First-principles data

formula; case; functional; net number of unpaired electrons at 1.1 Å; net number of unpaired electrons at 1.2 Å; net number of unpaired electrons at 1.3 Å; net number of unpaired electrons at 1.4 Å; net number of unpaired electrons at 1.5 Å; net number of unpaired electrons at 1.6 Å
an isolated pair of neutral In and Pt atoms; lowest electronic state found, spin-unrestricted; scalar-relativistic r2SCAN; 1; 1; 1; 1; 1; 1